First-principles data

| crystal | space group | case | theory | remark | highest-frequency Γ mode without LO–TO splitting [cm-1] |
|---|---|---|---|---|---|
| AgAuCu2Sn8 | I4/mmm | - | HSE06 hybrid DFT | without LO-TO splitting | 146 |
| CdGa4Bi4O | R3m | - | MACE-MPA-0 (machine-learned potential) | without LO-TO splitting | 545 |
| HgAs2 | Fmmm | - | DFT (PBEsol) | without LO-TO splitting | 230 |
| ordered HfPtGe0.5Sn0.5 | R3m | - | DFT (PBEsol) | without LO-TO splitting | 190 |
| Ta3AlC2 | P63/mmc | +1.5% uniaxial strain along [0001] | r2SCAN meta-GGA | without LO-TO splitting | 690 |
| ordered Ta0.5Nb0.5SiC2 | P3m1 | - | HSE06 hybrid DFT | without LO-TO splitting | 746 |
| Hf4Al2CF | P-3m1 | - | PET-MAD-S 1.6 (machine-learned potential) | without LO-TO splitting | 629 |
| Ag7Sn | Fm-3m | - | GFN1-xTB (tight binding) | without LO-TO splitting | 188 |
| ScRhPt2 | P4/mmm | -1% uniaxial strain along [100] | HSE06 hybrid DFT | without LO-TO splitting | 245 |
| BaLi2SiTe3Se | Cm | - | r2SCAN meta-GGA | without LO-TO splitting | 398 |
| NbRuMo2 | P4/mmm | - | DFT (PBEsol) | without LO-TO splitting | 261 |
| SrLaSi4 | I-4m2 | - | DFT (PBEsol) | without LO-TO splitting | 454 |
| ordered CaAuAs0.5P0.5 | P3m1 | +1.8% shear strain between [0001] and [11-20] | r2SCAN meta-GGA | doubtful; without LO-TO splitting | 223 |
| Al3Ni2 | Immm | -1% biaxial strain in the (100) plane | DFT (PBEsol) | without LO-TO splitting | 382 |
| LaAu2ZnGa | I-4m2 | - | PET-OMat-S (machine-learned potential) | doubtful: it relaxed to a cell whose proportions differ from the given one's by over 8%; without LO-TO splitting | 156 |
| Pd3In2Ge | P6/mmm | - | MACE-MPA-0 (machine-learned potential) | without LO-TO splitting | 226 |